{"compound": "InGaZnO4", "space_group": "P2/m", "system": "N on O's site next to a vacancy of Zn, Ga and Zn ordered in rows, charge -2, spin 1/2, on the O site with 2 Ga and 2 Zn at a mean 2.03 Å, about Cs symmetry, nucleus: Zn with 1 N at 1.95 Å and 4 O at 2.00 to 2.15 Å, 1.95 Å from the atom with the most spin", "method": "DD-PBE0 on HSE06 geometries", "remark": "the isotropic part lacks core polarization", "isotropic part of the zinc-67 hyperfine coupling [MHz]": -29.5, "⁶⁷Zn dipolar hyperfine coupling T (A∥ = a_iso + 2T) [MHz]": -1.27}
{"compound": "ZnO", "system": "Au_Zn, charge +2, spin 1/2, about Cs symmetry, nucleus: Zn with 4 O at 1.94 to 2.01 Å, 2.01 Å from the atom with the most spin, mean of 2 alike", "method": "r2SCAN on HSE06 geometries", "remark": "the isotropic part lacks core polarization", "isotropic part of the zinc-67 hyperfine coupling [MHz]": -16.0, "⁶⁷Zn dipolar hyperfine coupling T (A∥ = a_iso + 2T) [MHz]": -2.38}